Calculated properties

LiScSe₂ (C2/m, no. 12), gap: HSE06, wavelength: 589, thickness: 500 by an independent-particle absorption spectrum (r2SCAN+D4, shifted to HSE06's gap) => calculated offset of the absorption edge above Eg 0.87 eV, difference in optical absorption threshold between polarizations 1.13 eV, optical absorption coefficient α at 589 nm 0.83 per μm, theoretical maximum solar cell efficiency for a film 500 nm thick 19.8 %, n at 589 nm 3.03, birefringence at 589 nm 0.271
LiLuOF₂ (P2₁/c, no. 14), gap: HSE06, wavelength: 589, thickness: 500 by an independent-particle absorption spectrum (r2SCAN, shifted to HSE06's gap) => calculated offset of the absorption edge above Eg 0.39 eV, difference in optical absorption threshold between polarizations 1.28 eV, optical absorption coefficient α at 589 nm 0.00 per μm, theoretical maximum solar cell efficiency for a film 500 nm thick 0.0 %, n at 589 nm 1.67, birefringence at 589 nm 0.045
Zn2GaSbN4 (Pmn21), gap: HSE06, wavelength: 589, thickness: 500 by an independent-particle absorption spectrum (r2SCAN+D4, shifted to HSE06's gap) => calculated offset of the absorption edge above Eg 0.07 eV, difference in optical absorption threshold between polarizations 0.21 eV, optical absorption coefficient α at 589 nm 3.69 per μm, theoretical maximum solar cell efficiency for a film 500 nm thick 23.8 %, n at 589 nm 2.67, birefringence at 589 nm 0.153